Computed values

Within harmonic transition-state theory on rev-vdW-DF2, the WO2Cl2 + SiCl3 → WO2Cl + SiCl4 reaction with all species adsorbed on the Si-terminated (112) surface of the tetragonal phase of WSi2 (remark: this method missed its lab check on barriers; a lower path, on which other bonds change too, may exist; a much lower path may exist; further bonds break past the saddle) is found to have a log10 of the forward rate constant in s⁻¹ at 200 °C, per site at unit coverages of -2.5, a log10 of the forward rate constant in s⁻¹ at 300 °C, per site at unit coverages of 0.3, a log10 of the forward rate constant in s⁻¹ at 400 °C, per site at unit coverages of 2.3 and a base-10 logarithm of the per-site reverse rate constant in s⁻¹ at 300 °C and unit coverages of 5.8.
An ordered alloy with gallium at a site fraction x = 1/4 on the aluminum sublattice of AlN in P63mc (wurtzite, charge-neutral Al3GaN4 supercell, space group P3m1, Ga occupying entire (0001) planes, uniaxial tension along [0001], other stress components relaxed) was studied in GGA-PBEsol, where its true stress in tension at 1% strain equals 3.33 GPa, its true stress in tension at 2.5% strain equals 8.42 GPa, its true stress in tension at 5% strain equals 16.9 GPa, its true stress in tension at 7.5% strain equals 24.8 GPa, its true stress in tension at 10% strain equals 31.6 GPa and its true stress in tension at 12.5% strain equals 36.6 GPa.
Vacancy-assisted Ir migration in cubic ScAl3 in Pm-3m (Al-site substitutional–vacancy pair, vacancy also on the Al site) was studied in RPBE on r²SCAN geometries (remark: the same calculation in r2SCAN missed its lab check), where its activation energy for diffusion with a frozen-in vacancy concentration equals 1.77 eV.
The reaction C6H11* + H2 → C6H12 + H* at a full inhibitor layer of 3-hexyne (bound by hexyne + H* → C6H11*; 2.7 per nm²) on amorphous TiO2 with 4.1 OH per nm² (1.46 nm² cell, gas at 10 Pa) was studied in transition-state theory on rev-vdW-DF2//r²SCAN+rVV10 (remark: r2SCAN+rVV10 missed its lab check on layers' densities and losses; one patch of a glass that a learned potential made; the loss may only thin the layer; with estimated vibrations), where its log10 of the net turnover frequency in s⁻¹ at 150 °C, neglecting competing reactions equals -33.7, its log10 of the net turnover frequency in s⁻¹ at 250 °C, neglecting competing reactions equals -26.8, its log10 of the net turnover frequency in s⁻¹ at 350 °C, neglecting competing reactions equals -22.1 and its log10 of the net turnover frequency in s⁻¹ at 450 °C, neglecting competing reactions equals -18.7.
the gas-phase reaction SiMe2(NMe2)2 + H2O → SiMe(NMe2)2(OH) + CH4 was studied in PBE0-D3(BJ) (remark: not checked against measurements; the barrier from the reactants' complex may be much higher), where its enthalpy of activation at 298 K (one step, relative to separated reactants) equals 179.9 kJ mol⁻¹ and its entropic term ΔS‡ of the one-step barrier at 298 K and 1 bar, measured from separated reactants equals -172 J/(mol K).
the reaction Ni(acac)* → Ni* + acac* on Al/Ni-terminated NiAl(110) precovered with 12.8 Al per nm² (0.94 nm² cell, acac: acetylacetonate) was studied in harmonic transition-state theory on optB88-vdW//rev-vdW-DF2 (remark: the same calculation in rev-vdW-DF2 missed its lab check on clean surfaces' barriers; an adsorbed state may be short-lived), where its log₁₀ of the forward rate constant kf (s⁻¹) at 200 °C equals 11.7, its log₁₀ of the forward rate constant kf (s⁻¹) at 300 °C equals 11.9 and its log₁₀ of the forward rate constant kf (s⁻¹) at 400 °C equals 12.1.
Within r²SCAN, the O site occupied by N in a stack of amorphous HfO2 between two TiN(111) contacts with an extra 5.2 O per nm² (1.3 Å from the outermost atomic plane of the electrode at interface 1, coordinated by 1 Hf and 3 Ti, 8.6×10¹³ cm⁻²) (remark: one site in one model; includes a wider rearrangement of the stack; not checked against measurements) is found to have a defect formation energy at the electrode Fermi level, referenced to N2 and O2 molecules of 0.40 eV.
the gas-phase dissociative ionization e⁻ + GaH(NEtMe) → Ga(NEtMe) + H⁺ + 2 e⁻ was studied in B2GP-PLYP-D3(BJ)//ωB97X-D3(BJ) (remark: not checked against measurements), where its thermochemical reaction threshold ΔE(0 K) equals 14.82 eV.